Relaxed structures from a DFT study of Pd on Ga's site in Ga3AlAs4 (P-43m)

They can include metastable forms and reference structures, such as a clean host or a free molecule. Learned potentials proposed many of the starting structures, and made any amorphous part.

A periodic cell (Al6As24Ga17Pd, charge +2, net moment 1 μB), relaxed in DD-RSH-CAM:
48
Lattice="-5.6712 -5.6712 5.6712 -5.6712 5.6712 5.6712 -5.6712 0 -11.3425" pbc="T T T"
As -7.081 -1.405 -9.927
As -7.165 1.49 -7.046
As -9.955 4.286 -7.049
Ga -8.433 -2.782 -5.743
Al -11.291 -0.029 -5.656
Al -5.613 0.051 -5.704
Ga -8.564 2.894 -5.608
As -9.84 -4.182 -4.295
As -7.043 -1.388 -4.304
As -12.733 -1.474 -4.2
As -9.939 1.407 -4.24
Ga -8.483 -0.014 -2.898
Pd -11.335 -2.934 -2.835
Ga -14.184 -0.01 -2.786
Ga -2.825 -0.023 -2.841
Ga -5.66 2.824 -2.818
Ga -11.334 2.856 -2.84
As -9.944 -1.469 -1.467
As -4.245 -1.429 -1.422
As -12.729 1.413 -1.438
As -7.102 1.39 -1.426
As -9.917 4.267 -1.422
Ga -8.482 -2.903 -0.01
Al -11.379 -0.024 -0.019
Al -5.674 -0.018 -0.023
Ga -8.498 2.83 -0.011
As -9.913 -4.25 1.429
As -12.753 -1.405 1.436
As -7.099 -1.416 1.387
As -9.911 1.377 1.377
As -4.29 1.408 1.41
As -7.073 4.239 1.416
Ga -5.663 -2.844 2.806
Ga -8.498 -0.013 2.831
Ga -2.833 0.022 2.791
Ga -11.314 2.831 2.802
Ga -14.16 0.02 2.873
Ga -5.678 2.828 2.861
As -7.079 -4.249 4.233
As -4.245 -1.407 4.233
As -12.703 1.41 4.249
As -9.902 -1.417 4.272
As -7.08 1.373 4.287
Al -5.711 -5.622 5.696
Ga -8.512 -2.901 5.666
Al -11.324 -0.017 5.685
Ga -8.496 2.828 5.67
As -9.897 1.393 7.087

A periodic cell (Al6As24Ga17Pd, charge +1, net moment 2 μB), relaxed in DD-RSH-CAM:
48
Lattice="-5.6712 -5.6712 5.6712 -5.6712 5.6712 5.6712 -5.6712 0 -11.3425" pbc="T T T"
As -7.079 -1.396 -9.919
As -9.897 -1.394 -7.097
As -7.123 1.505 -7.053
Ga -8.443 -2.802 -5.723
Al -11.325 -0.04 -5.658
Al -5.633 0.053 -5.694
Ga -8.567 2.873 -5.621
As -9.893 -4.162 -4.28
As -7.053 -1.389 -4.289
As -9.947 1.387 -4.237
As -4.249 1.42 -4.236
Ga -8.511 -0.041 -2.859
Pd -11.344 -2.833 -2.829
Ga -14.171 -0.038 -2.817
Ga -2.832 -0.019 -2.837
Ga -11.341 2.844 -2.835
Ga -5.695 2.831 -2.838
As -9.897 -1.5 -1.38
As -4.248 -1.424 -1.407
As -12.735 1.39 -1.434
As -7.108 1.391 -1.426
As -9.928 4.275 -1.425
Ga -8.45 -2.88 0.048
Al -11.357 -0.036 -0.011
Al -5.677 -0.007 -0.01
Ga -8.512 2.833 -0.015
As -12.784 -1.394 1.431
As -7.065 -1.41 1.428
As -9.922 1.389 1.39
As -4.285 1.419 1.409
As -7.086 4.243 1.409
Ga -5.642 -2.838 2.835
Ga -8.505 -0.006 2.836
Ga -2.818 0.05 2.81
Ga -11.32 2.837 2.817
Ga -14.189 0.051 2.859
Ga -5.686 2.834 2.854
As -7.086 -4.25 4.235
As -9.947 -1.41 4.242
As -12.721 1.42 4.259
As -7.083 1.388 4.282
As -4.287 4.284 4.287
Ga -8.557 -2.879 5.619
Al -5.702 -5.616 5.694
Al -11.335 -0.007 5.682
Ga -8.496 2.833 5.683
As -7.119 -1.502 7.06
As -9.902 1.394 7.095

A periodic cell (Al6As24Ga17Pd, net moment 1 μB), relaxed in DD-RSH-CAM:
48
Lattice="-5.6712 -5.6712 5.6712 -5.6712 5.6712 5.6712 -5.6712 0 -11.3425" pbc="T T T"
As -7.072 -1.347 -9.913
Ga -8.487 0.091 -8.487
As -9.896 -1.391 -7.104
As -7.216 1.57 -6.96
Ga -8.37 -2.799 -5.797
Al -5.682 0.093 -5.697
Al -11.328 -5.578 -5.645
Al -11.342 -0.074 -5.63
Ga -8.639 2.879 -5.549
As -9.793 -4.104 -4.38
As -7.047 -1.387 -4.289
As -12.709 -1.564 -4.209
As -9.986 1.374 -4.199
Pd -11.34 -3.113 -2.835
Ga -14.138 -0.078 -2.837
Ga -8.544 -0.081 -2.838
Ga -2.832 -0.011 -2.835
Ga -5.693 2.833 -2.837
Ga -11.34 2.87 -2.836
As -9.976 -1.562 -1.457
As -12.692 1.373 -1.474
As -4.251 -1.422 -1.405
As -7.123 1.388 -1.438
As -9.938 4.323 -1.429
Ga -8.492 -2.847 0.014
Al -11.339 -0.073 -0.037
Al -5.684 0.004 -0.008
Ga -8.524 2.851 -0.031
As -9.919 -4.249 1.43
As -12.785 -1.391 1.438
As -7.076 -1.412 1.419
As -9.931 1.39 1.375
As -4.276 1.423 1.402
As -7.086 4.247 1.408
Ga -5.643 -2.835 2.836
Ga -8.506 0.007 2.835
Ga -14.191 0.091 2.818
Ga -11.329 2.835 2.817
Ga -5.68 2.832 2.855
As -7.088 -4.246 4.242
As -9.935 -1.412 4.253
As -12.733 1.426 4.269
As -7.077 1.387 4.297
As -4.294 4.287 4.286
Ga -8.518 -2.846 5.655
Al -11.328 0.004 5.681
Ga -8.485 2.851 5.7
As -9.888 1.39 7.108

A periodic cell (Al6As24Ga17Pd, charge -1, net moment 2 μB), relaxed in DD-RSH-CAM:
48
Lattice="-5.6712 -5.6712 5.6712 -5.6712 5.6712 5.6712 -5.6712 0 -11.3425" pbc="T T T"
As -7.075 -1.369 -9.916
Ga -8.504 0.03 -8.459
As -7.173 1.466 -7.006
Al -11.304 -5.629 -5.658
Ga -8.441 -2.843 -5.727
Al -5.707 0.042 -5.683
Al -11.354 -0.034 -5.637
Ga -8.568 2.829 -5.618
As -9.833 -4.208 -4.336
As -7.072 -1.412 -4.26
As -12.707 -1.466 -4.196
As -9.962 1.402 -4.222
Pd -11.339 -3.011 -2.837
Ga -5.675 -2.839 -2.834
Ga -14.156 -0.032 -2.847
Ga -8.527 -0.033 -2.826
Ga -2.833 -0.001 -2.836
Ga -11.34 2.853 -2.835
As -9.977 -1.465 -1.472
As -4.258 -1.414 -1.406
As -12.718 1.401 -1.45
As -7.091 1.415 -1.429
As -9.934 4.304 -1.425
Ga -8.53 -2.813 -0.029
Al -11.327 -0.033 -0.031
Al -5.677 0.012 0.002
Ga -8.519 2.851 -0.022
As -9.917 -4.258 1.406
As -12.748 -1.421 1.41
As -7.09 -1.413 1.411
As -9.932 1.412 1.4
As -4.249 1.412 1.41
As -7.08 4.256 1.407
Ga -11.332 -2.836 2.825
Ga -5.677 -2.835 2.846
Ga -14.174 0.029 2.788
Ga -8.504 0.012 2.836
Ga -5.663 2.832 2.834
As -7.092 -4.257 4.266
As -9.921 -1.413 4.261
As -4.261 -1.42 4.263
As -12.759 1.413 4.262
As -7.074 1.412 4.272
As -4.269 4.26 4.26
Ga -8.48 -2.812 5.699
Al -11.334 0.012 5.67
Ga -8.49 2.851 5.691
As -9.919 1.417 7.099

A periodic cell (Al6As24Ga17Pd, charge -2, net moment 1 μB), relaxed in DD-RSH-CAM:
48
Lattice="-5.6712 -5.6712 5.6712 -5.6712 5.6712 5.6712 -5.6712 0 -11.3425" pbc="T T T"
As -7.073 -1.369 -9.921
Ga -8.478 0.052 -8.445
As -9.902 -1.413 -7.069
As -7.102 1.497 -7.061
Al -11.285 -5.628 -5.658
Ga -8.458 -2.889 -5.703
Al -5.73 0.043 -5.691
Ga -8.555 2.781 -5.651
As -9.911 -4.172 -4.291
As -7.079 -1.422 -4.258
As -4.249 1.406 -4.27
As -9.967 1.372 -4.226
Pd -11.341 -2.829 -2.839
Ga -5.68 -2.829 -2.821
Ga -8.541 -0.063 -2.792
Ga -2.836 0.001 -2.839
Ga -11.342 2.837 -2.84
As -12.716 1.373 -1.455
As -7.103 -4.255 -1.41
As -9.901 -1.492 -1.378
As -4.257 -1.404 -1.396
As -7.089 1.423 -1.437
As -9.943 4.305 -1.43
Ga -8.475 -2.798 0.037
Al -11.299 -0.051 -0.031
Al -5.68 0.025 0.009
Ga -8.527 2.853 -0.032
As -12.783 -1.414 1.388
As -9.945 1.432 1.405
As -4.242 1.417 1.403
As -7.086 4.267 1.388
As -7.05 -1.397 1.461
Ga -11.364 -2.829 2.786
Ga -8.509 0.035 2.834
Ga -14.207 0.052 2.763
Ga -5.662 2.845 2.815
Ga -5.652 -2.827 2.876
As -9.968 -1.4 4.205
As -7.092 -4.266 4.262
As -7.066 1.432 4.257
As -4.262 4.252 4.251
Ga -8.539 -2.8 5.625
Al -5.715 -0.053 5.695
Al -11.336 0.026 5.656
Ga -8.488 2.851 5.692
As -7.111 -1.497 7.041
As -9.925 1.423 7.103
Ga -8.471 -0.063 8.452

A periodic cell (Al6As24Ga17Pd, charge -3), relaxed in DD-RSH-CAM:
48
Lattice="-5.6712 -5.6712 5.6712 -5.6712 5.6712 5.6712 -5.6712 0 -11.3425" pbc="T T T"
As -7.084 -1.399 -9.927
Ga -8.495 -0.011 -8.419
As -7.046 1.411 -7.125
As -9.949 -1.451 -7.048
Al -5.766 -0.017 -5.682
Ga -8.487 2.73 -5.727
Ga -8.545 -2.938 -5.636
As -9.947 1.392 -4.258
As -4.261 1.389 -4.301
As -9.984 -4.262 -4.24
As -7.125 -1.452 -4.233
As -12.728 -1.439 -4.248
Pd -11.349 -2.847 -2.849
Ga -5.716 -2.841 -2.804
Ga -8.554 -0.034 -2.781
Ga -2.847 0.008 -2.844
Ga -11.352 2.804 -2.844
As -7.145 -4.279 -1.419
As -9.976 -1.439 -1.442
As -4.27 -1.41 -1.404
As -12.757 1.392 -1.434
As -7.071 1.433 -1.432
As -9.952 4.276 -1.431
Ga -8.551 -2.767 -0.037
Al -16.942 -0.02 -0.004
Al -11.302 -0.023 -0.035
Al -5.68 0.019 0.013
Ga -8.536 2.84 -0.029
As -12.755 -1.452 1.357
As -7.087 -1.412 1.434
As -9.96 1.442 1.429
As -4.219 1.395 1.402
As -7.097 4.261 1.385
Ga -14.21 -0.013 2.729
Ga -11.34 -2.837 2.782
Ga -8.518 0.027 2.831
Ga -5.649 2.834 2.787
Ga -5.696 -2.836 2.871
As -9.952 -1.414 4.224
As -7.072 1.446 4.226
As -4.236 4.22 4.217
As -7.1 -4.283 4.283
Al -11.357 0.02 5.644
Ga -8.481 -2.768 5.688
Al -5.731 -0.024 5.688
Ga -8.501 2.84 5.68
As -9.963 1.434 7.088
Ga -8.479 -0.034 8.432

A periodic cell (Al6As24Ga17Pd, charge -2, net moment 1 μB), relaxed in DD-RSH-CAM:
48
Lattice="-5.6712 -5.6712 5.6712 -5.6712 5.6712 5.6712 -5.6712 0 -11.3425" pbc="T T T"
Ga -8.518 0.01 -8.461
As -9.931 -1.439 -7.072
As -7.143 1.464 -7.106
Ga -8.483 -2.896 -5.695
Al -5.741 0.036 -5.719
Ga -8.55 2.778 -5.673
Al -11.377 -0.071 -5.626
As -9.941 -4.23 -4.336
As -7.095 -1.414 -4.271
As -4.269 1.403 -4.283
As -12.75 -1.535 -4.247
As -9.956 1.377 -4.233
Ga -2.856 -0.006 -2.852
Pd -11.31 -2.885 -2.815
Ga -5.702 -2.826 -2.831
Ga -8.529 -0.039 -2.791
Ga -11.353 2.82 -2.848
As -7.122 -4.259 -1.424
As -9.919 -1.425 -1.385
As -4.275 -1.415 -1.407
As -12.731 1.378 -1.447
As -7.081 1.433 -1.436
As -9.949 4.283 -1.439
Ga -8.515 -2.792 0.002
Al -16.985 -0.003 -0.016
Al -11.305 -0.026 -0.013
Al -5.691 0.011 0.001
Ga -8.53 2.849 -0.029
As -12.779 -1.426 1.383
As -7.071 -1.414 1.442
As -1.421 -1.396 1.417
As -9.948 1.44 1.419
As -4.265 1.402 1.401
As -7.091 4.253 1.398
Ga -14.222 0.033 2.749
Ga -11.354 -2.825 2.795
Ga -8.517 0.018 2.831
Ga -5.679 2.814 2.822
Ga -5.672 -2.848 2.856
As -7.105 -4.279 4.247
As -9.951 -1.409 4.232
As -4.272 4.233 4.231
As -7.081 1.396 4.274
Al -11.359 0.015 5.65
Ga -8.522 -2.821 5.653
Ga -8.506 2.836 5.683
As -9.931 1.398 7.091
Ga -8.471 -0.071 8.461

A periodic cell (Al6As24Ga17Pd, charge +3), relaxed in DD-RSH-CAM:
48
Lattice="-5.6712 -5.6712 5.6712 -5.6712 5.6712 5.6712 -5.6712 0 -11.3425" pbc="T T T"
As -7.12 1.433 -7.094
As -9.963 4.292 -7.043
Ga -8.497 -2.762 -5.696
Al -11.298 0.008 -5.675
Al -5.595 0.027 -5.682
Ga -8.535 2.905 -5.644
As -7.07 -1.383 -4.289
As -9.932 1.422 -4.259
As -9.943 -4.206 -4.225
As -12.765 -1.447 -4.237
Ga -8.481 0.023 -2.9
Pd -11.363 -2.827 -2.814
Ga -14.212 0.014 -2.772
Ga -2.843 -0.019 -2.837
Ga -11.352 2.847 -2.833
Ga -5.68 2.832 -2.809
As -9.928 -1.44 -1.432
As -4.261 -1.421 -1.42
As -12.776 1.428 -1.405
As -7.109 1.4 -1.408
As -9.93 4.241 -1.409
Ga -8.479 -2.907 0.015
Al -11.406 0.007 0.003
Al -5.685 -0.019 -0.018
Al -0.097 0.03 0.017
Ga -8.505 2.823 0.008
As -9.93 -4.239 1.442
As -12.772 -1.392 1.442
As -7.105 -1.407 1.397
As -9.919 1.381 1.393
As -4.312 1.422 1.42
As -7.095 4.246 1.422
Ga -5.675 -2.846 2.802
Ga -8.513 -0.018 2.835
Ga -2.854 0.001 2.759
Ga -11.325 2.832 2.806
Ga -14.186 0.009 2.913
Ga -5.703 2.838 2.865
As -7.099 -4.236 4.232
As -4.27 -1.401 4.237
As -9.928 -1.405 4.27
As -12.717 1.419 4.251
As -7.104 1.383 4.278
Ga -8.549 -2.902 5.651
Al -11.349 -0.02 5.691
Ga -8.524 2.821 5.658
As -9.917 1.394 7.075
As -7.104 4.239 7.084

A periodic cell (Al6As24Ga17Pd, charge -1), relaxed in DD-RSH-CAM:
48
Lattice="-5.6712 -5.6712 5.6712 -5.6712 5.6712 5.6712 -5.6712 0 -11.3425" pbc="T T T"
As -7.066 -1.349 -9.903
Ga -8.467 0.11 -8.467
As -9.862 -1.391 -7.086
As -7.146 1.596 -7.013
Ga -8.384 -2.847 -5.76
Al -5.691 0.1 -5.707
Al -11.318 -5.569 -5.635
Al -11.369 -0.104 -5.631
Ga -8.626 2.827 -5.586
As -9.861 -4.075 -4.329
As -7.044 -1.39 -4.292
As -9.984 1.339 -4.199
Ga -14.132 -0.118 -2.874
Ga -5.729 2.835 -2.872
Pd -11.339 -2.876 -2.834
Ga -8.551 -0.119 -2.802
Ga -2.834 -0.017 -2.836
Ga -11.341 2.844 -2.835
As -12.697 1.338 -1.475
As -4.251 -1.421 -1.394
As -7.125 1.389 -1.442
As -9.943 4.323 -1.44
As -9.882 -1.598 -1.349
Al -11.311 -0.101 -0.038
Al -5.688 0.008 0.001
Ga -8.531 2.853 -0.038
Ga -8.422 -2.842 0.087
As -9.917 -4.252 1.434
As -12.819 -1.391 1.415
As -9.939 1.399 1.377
As -4.275 1.421 1.401
As -7.087 4.248 1.398
As -7.032 -1.403 1.476
Ga -8.505 0.024 2.837
Ga -14.21 0.112 2.797
Ga -11.329 2.84 2.822
Ga -5.612 -2.835 2.871
Ga -5.677 2.838 2.85
As -7.093 -4.252 4.238
As -9.98 -1.405 4.196
As -12.731 1.422 4.271
As -7.067 1.398 4.296
As -4.295 4.283 4.291
Ga -8.588 -2.842 5.583
Al -11.324 0.007 5.673
Ga -8.478 2.852 5.708
As -7.128 -1.602 7.025
As -9.887 1.391 7.113

A periodic cell (Al6As24Ga17Pd, net moment 3 μB), relaxed in DD-RSH-CAM:
48
Lattice="-5.6712 -5.6712 5.6712 -5.6712 5.6712 5.6712 -5.6712 0 -11.3425" pbc="T T T"
As -9.934 -1.42 -7.077
As -7.098 1.396 -7.074
Ga -8.502 -2.838 -5.671
Al -11.336 0.001 -5.668
Al -5.66 -0.001 -5.671
Ga -8.51 2.83 -5.673
As -9.921 -4.265 -4.26
As -7.082 -1.413 -4.259
As -9.931 1.413 -4.253
As -4.25 1.413 -4.26
Pd -11.345 -2.843 -2.828
Ga -5.671 -2.836 -2.834
Ga -14.177 0.002 -2.832
Ga -8.499 0.004 -2.843
Ga -2.834 -0.002 -2.837
Ga -11.341 2.839 -2.835
As -15.599 -1.41 -1.409
As -9.918 -1.407 -1.41
As -4.257 -1.411 -1.412
As -12.75 1.415 -1.415
As -7.076 1.417 -1.416
As -9.922 4.26 -1.413
Ga -8.5 -2.835 -0.001
Al -11.347 0 -0.002
Al -5.67 0.002 0
Al -0.01 0.001 0.004
Ga -8.501 2.836 -0.004
As -12.75 -1.42 1.408
As -7.082 -1.406 1.416
As -1.416 -1.414 1.415
As -9.925 1.416 1.411
As -4.256 1.411 1.411
As -7.08 4.258 1.414
Ga -11.331 -2.835 2.829
Ga -5.675 -2.837 2.839
Ga -14.172 -0.002 2.833
Ga -8.504 0.006 2.834
Ga -2.838 -0.006 2.837
Ga -5.664 2.836 2.833
As -7.087 -4.258 4.259
As -9.928 -1.404 4.255
As -12.75 1.411 4.26
As -7.08 1.416 4.258
Ga -8.508 -2.834 5.668
Al -11.342 0.001 5.674
Ga -8.507 2.835 5.67
As -7.088 -1.41 7.081
As -9.93 1.416 7.085

A periodic cell (Al6As24Ga17Pd, charge -1, net moment 2 μB), relaxed in DD-RSH-CAM:
48
Lattice="-5.6712 -5.6712 5.6712 -5.6712 5.6712 5.6712 -5.6712 0 -11.3425" pbc="T T T"
As -7.083 -1.409 -9.917
Ga -8.489 0.019 -8.484
As -9.898 -1.416 -7.051
As -7.034 1.456 -7.149
Al -5.677 0.024 -5.704
Ga -8.508 2.79 -5.706
Al -11.334 -5.646 -5.638
Ga -8.504 -2.879 -5.637
As -7.074 -1.403 -4.269
As -9.932 1.38 -4.256
As -4.253 1.407 -4.257
As -9.984 -4.208 -4.19
Ga -5.67 -2.826 -2.838
Pd -11.344 -2.652 -2.829
Ga -8.512 -0.031 -2.807
Ga -2.835 -0.007 -2.836
Ga -11.341 2.815 -2.836
As -15.607 -1.402 -1.403
As -4.251 -1.418 -1.402
As -12.75 1.382 -1.415
As -7.071 1.416 -1.421
As -9.927 4.264 -1.427
As -9.831 -1.458 -1.329
Al -11.306 -0.034 -0.018
Al -5.667 0.003 0.01
Ga -8.511 2.835 -0.019
Ga -8.44 -2.833 0.066
As -12.784 -1.416 1.378
As -9.928 1.424 1.41
As -4.258 1.416 1.414
As -7.089 4.252 1.403
As -7.038 -1.404 1.468
Ga -11.371 -2.829 2.793
Ga -14.194 0.022 2.81
Ga -8.505 0.015 2.836
Ga -5.669 2.846 2.838
Ga -5.64 -2.831 2.875
As -9.973 -1.404 4.205
As -7.086 -4.265 4.256
As -12.752 1.416 4.257
As -7.08 1.424 4.261
Ga -8.569 -2.833 5.603
Al -11.346 0.003 5.663
Al -5.704 -0.035 5.689
Ga -8.499 2.834 5.688
As -7.176 -1.463 7.001
As -9.937 1.414 7.091
Ga -8.495 -0.032 8.476
